DFT results

| crystal | space group | case | method | remark | result |
|---|---|---|---|---|---|
| MgZnO2 | C2 | Al substituting for Zn (site 3 of 3), 1 in 9 | PET-OMAD-S (machine-learned potential) | - | ΔE_sub -2.7 eV |
| N1 Ti1 | - | point defect Cl_N, 1 in 16 | PBE+D2 | - | near-Fermi-level density of states (DOS, window half-width ≈ 0.4 eV) 0.401 states/eV per atom |
| Pb3Ge2Si | P3m1 | - | PBEsol+D3 | doubtful: it includes the strain energy of another functional's geometry | ΔEf 0.4 eV per atom |
| B2 Cu1 Ir2 Pd1 | Cc, no. 9 | - | PBE | - | Cu–neighbour distance averaged over the 3 closest atoms 2.371 Å |